First-principles data

HSE predicts that interstitial hydrogen in amorphous indium gallium zinc oxide (In:Ga:Zn = 1:1:4) (156-atom sample no. 5, Fermi level at the conduction band minimum, against ½H2) (remark: a learned potential made the glass; the activation energy is too high, to judge by measurements) has an E_f + E_m (lowest formation energy, long-range migration barrier), q = +1 of 0.48 eV.

r²SCAN gives N on Se's site next to a vacancy of Se in 2H-WSe2 (P63/mmc) (2H polytype, at the measured lattice, charge -1, atom: Se with 3 W at 2.49 to 2.52 Å, 3.5 Å from the defect) (remark: the ground state's spin is unsure) a ground-state Bader charge of Se of -0.57 e and a Bader charge difference Δq of Se (defective minus pristine crystal) of -0.02 e.

r2SCAN + SOC predicts that Cu2ZnGeTe4 (I-42m, no. 121) (r2SCAN structure) (remark: without dispersion, so weakly bound layers or chains may lie too far apart; its Fermi surface is small, so slight doping could change this greatly; it has a gap, or nearly one, in some functional, so may be no metal) has a Fermi velocity averaged over the Fermi surface of 3.56 ×10⁵ m/s.

RPBE//rev-vdW-DF2 gives the reaction HCO* → CO* + H* on W(110) (remark: not checked against measurements) a reaction energy with each species adsorbed separately of -0.18 eV.

harmonic transition-state theory on RPBE//rev-vdW-DF2 gives the reaction Al(CH3CH(CH2)CH3)2(CH3O)* → Al(CH3CH(CH2)CH3)(CH3O)* + CH3CH(CH2)CH3* on Al-terminated Al3Ta(110) (remark: the path may not begin at the reactant's pose) a log₁₀(k_−1/s⁻¹), reverse step, per site with θ = 1 for each reacting adsorbate, T = 300 °C of 8.4 and a log10 of the reaction probability per gas-surface collision at 300 °C of -2.9.

PBEsol on r2SCAN+rVV10 geometries predicts that anatase-type TiO2 with 4 substitutional Ta and 1 vacancy, all on the Ti sublattice, per 16-formula-unit cell (lowest arrangement found, stress-free, space group P-4m2, the ideal anatase cell's axes a ≤ b) (remark: not checked against measurements) has a mean O Born charge Z* parallel to a of -3.13 e, a mean Born charge of oxygen in the b direction of -3.13 e and an average c-axis Born charge of oxygen of -2.72 e.

rev-vdW-DF2//r2SCAN+rVV10 gives the reaction SiCl4 → SiCl3* + Cl* (opening one of the surface's Si-O bonds) on dried amorphous SiO2, with strained, exposed Si and 1.4 free OH per nm² (1.45 nm² cell) (remark: not checked against measurements; one patch of a glass that a learned potential made; the slab has a lower form) a reaction energy from the separated reactants to the adsorbed products of -1.23 eV.

transition-state theory on rev-vdW-DF2//r2SCAN+rVV10 gives the reaction Hf(NMe2)4 → Hf(NMe2)3* + NMe2* (Hf(NMe2)4 = tetrakis(dimethylamido)hafnium) at a full inhibitor layer of ethanethiol (bound by EtSH → C2H5S* + ½ H2; 6.3 per nm²) on bare (0001) face of ruthenium (1.57 nm² cell, gas at 10 Pa) (remark: not checked against measurements; a structure isn't fully relaxed; from a constrained structure, not a true saddle; with estimated vibrations) a log10 of the surface reaction rate constant relative to the adsorbed state, k in s⁻¹, T = 250 °C of -36.9.

HSE06 on r2SCAN+rVV10 geometries gives a free-standing (100) film of 6 cation layers cut from antipolar orthorhombic (Pbca) ZrO2 (indexed on a 10.1 × 5.3 × 5.1 Å cell, with 2 NH3 taken up on each face per 27 Å² cell) (remark: not checked against measurements; sensitive to the arrangement of H; the k-mesh can miss a band edge) an energy from the valence band maximum to the vacuum level (average of both surfaces) of 5.32 eV.

HISS gives oxygen interstitial in low-density a-InGaZnO4 with a density of 5.53 g cm⁻³ (at a site where it rests at charge 0 as a peroxide ion, with O bonded to Zn at 2.06 Å, Ga at 2.23 Å, In at 2.43 Å, and O bonded to Zn at 2.03 Å, In at 2.19 Å, Fermi level at the conduction band minimum, against ½O2) (remark: a learned potential made the glass; not checked against measurements, and a related check on crystals missed; one site in one model) an E^f (q = 0) of 0.87 eV and an E^f (q = -2) of -1.85 eV.

r²SCAN predicts that InAs (F-43m) with Si on 6.25% of the As sites (1.1×10²¹ cm⁻³) (periodic array of neutral dopants, at the undoped r2SCAN+rVV10 lattice) (remark: not checked against measurements) has a Δ(E_V − E_F) due to SOC for the undoped host with rigid bands at the same hole concentration p of 0.102 eV.

r²SCAN predicts that a Ti atom (bonded to 1 C at 1.88 Å and 5 N at 2.10 to 2.44 Å; bonded to the added C; 0.3 Å outside the electrode's outer plane) at C on O's site (2.2 Å into the monoclinic HfO2(010) from the electrode's outer plane) in a stack of monoclinic HfO2(010) between TiN(001) electrodes with 3.7 more O per nm² (remark: one small model of the interface) has a ground-state Bader charge of Ti of 1.89 e.

PBE0-D3(BJ) gives the gas-phase reaction Mo(CO)5(PMe3) → Mo(CO)5 + PMe3 (remark: this method missed its lab check) a bond strength as the dissociation enthalpy at T = 298 K of 200.7 kJ/mol and a ΔS of reaction at T = 298 K and p = 1 bar of 153 J/(mol K).

harmonic transition-state theory on rev-vdW-DF2 predicts that the elementary step acac* + NH3* -> Hacac* + NH2* on the Rh(211) surface (Hacac: acetylacetone (enol), acac: acetylacetonate) (remark: this method missed its lab check on barriers; a lower minimum lies just before the saddle) has a log10 of the site-normalized forward rate constant in s⁻¹ at unit coverages, 200 °C of 2.5, a log10 of the site-normalized forward rate constant in s⁻¹ at unit coverages, 300 °C of 4.0 and a log10 of the site-normalized forward rate constant in s⁻¹ at unit coverages, 400 °C of 5.1.

RPBE//rev-vdW-DF2 predicts that CHCHCCCH* on Co/Si-terminated CoSi(100) with Si* preadsorbed at 16.2 nm⁻² (1.17 nm² cell) (remark: the same calculation in rev-vdW-DF2 missed its lab check on clean surfaces; the surface itself rearranges; the layer rearranges into a lower form than its reference; an adsorbed state may be short-lived; the layer is metastable) has an energy of formation from CH4(g) and H2(g) of 7.43 eV and a change in adsorption energy relative to the clean surface (positive = weaker binding) of -0.43 eV.

rev-vdW-DF2 predicts that CH3 on Ti5Si3(0001) with mixed Si/Ti termination (1.44 nm² cell) (remark: the surface itself rearranges; at best metastable in rev-vdW-DF2; the program warned about an electronic state) has a Φ(θ = 12.5 nm⁻²) of 3.72 eV and a mean atoms-in-molecules (Bader) net charge per adsorbate at 12.5 per square nanometre of -0.68 e.

scalar-relativistic LDA gives a pair of neutral Li and Sr atoms in vacuum (lowest electronic state found, relative to the separate atoms) (remark: not checked against measurements) an interaction energy ΔE_int at 0.8 Å of 74.14 eV, an interaction energy ΔE_int at 0.9 Å of 50.73 eV, an interaction energy ΔE_int at 1 Å of 35.03 eV, an interaction energy ΔE_int at 1.1 Å of 24.28 eV, an interaction energy ΔE_int at 1.2 Å of 16.93 eV and an interaction energy ΔE_int at 1.3 Å of 11.95 eV.

r²SCAN predicts that Ru on Al's site in α-Al2O3 (R-3c) (net spin 2 μB at charge -3 and 1 μB at charge -4, in a metastable form at charge -3) (remark: one charge is never the lowest (negative U); an unsure charge correction; such values missed their lab check) has an E_rel (q = -3, from the q = -4 geometry) of 2.84 eV.

PBE0-D3(BJ)/SMD//B3LYP-D4 with 12 explicit outer waters gives the aqueous equilibrium [Bi(H2O)8]³⁺ + C6H4N3⁻ ⇌ [Bi(C6H5N3)(OH)(H2O)6]²⁺ + H2O (ligand, in any protonation state: benzotriazole) (remark: the same calculation in ωB97M-V/SMD missed its lab check; the method's mean absolute error on like measurements is 2.2 log units) a base-10 logarithm of the binding constant K at 25 °C of 5.0.

CCSD(T)//ωB97X-D3(BJ) predicts that gaseous CHF2CF2CH2F (name: 1,1,2,2,3-pentafluoropropane) has a VIE of 12.72 eV and an adiabatic ionization energy of 11.49 eV.

ωB97X-D3(BJ) gives gaseous Hf(NMe2)3(NEtMe)⁺ (doublet, cation of: tris(dimethylamido)(ethylmethylamido)hafnium) a smallest hafnium–nitrogen internuclear separation (central atom to ligand) of 2.006 angstrom, a longest Hf–N distance from the central atom to a ligand of 2.257 angstrom, a minimum bond angle θ(N–Hf–N) of 103 ° and a largest ∠N–Hf–N of 115 °.

PBEsol ΔSCF on r2SCAN+rVV10 geometries gives a C atom (bonded to H, 2 C and Mg; one of 4 alike) of intact adsorbed MgCp2 on clean Si(100)-p(2×2) surface with asymmetric dimers (coverage 0.85 per nm²) (remark: not checked against measurements; partly dissociated, with a bond stretched by over 18%; less sure, as electrons probably drifted into a level that the hole pulls down) a C 1s core-level shift with respect to C bound to H, 2 C and Mg in gas-phase magnesocene of -0.30 eV.

DD-PBE0 on r2SCAN+rVV10 geometries gives rutile TiO2 with 2 La for Ti and 1 O vacancy in 8 formula units (lowest arrangement found, (001) film at +2% biaxial strain, space group P1) (remark: not checked against measurements; the rutile cell is partly reconstructed) a computed electronic band gap of 4.48 eV.

r2SCAN with HSE06 band edges predicts that lead-site magnesium in orthorhombic PbZrO3 (on the 4g site with 4 O neighbours at a mean 2.50 Å) (remark: may be too deep; such peaks were too low in GaN) has a photoluminescence peak energy for radiative recombination of a valence-band hole with the defect in charge state -2 of 2.49 eV.